Calculations on a freestanding (100)-oriented film of θ-phase Al2O3 (C2/m, 6 cation layers thick) (indexed on a 11.8 × 2.9 × 5.6 Å cell, at +2% biaxial strain, bare) with r2SCAN+rVV10 (remark: not checked against measurements) yield a σxx of the identically strained bulk (x ∥ 2.96 Å in-plane lattice vector, tensile > 0) of 6.90 GPa, an in-plane normal stress of the equally strained bulk transverse to the 2.96 Å lattice vector (positive in tension) of 5.90 GPa, an absolute off-diagonal in-plane stress σxy of the equally strained bulk crystal (x ∥ 2.96 Å lattice vector) of 0.00 GPa, a surface excess stress parallel to the cell edge of length 2.96 Å (positive values indicate tension) of 4.18 N/m, a surface stress in the in-plane direction orthogonal to the 2.96 Å edge of the surface cell (positive values tensile) of 2.51 N/m and a magnitude of the surface shear stress along the 2.96 Å cell edge of 0.00 N/m.